Simulation summary

We ran HSE06@PBE on barium lead tungsten oxide (Ba2PbWO6) (I4/m) and found that its theoretical band gap is 3.2 eV.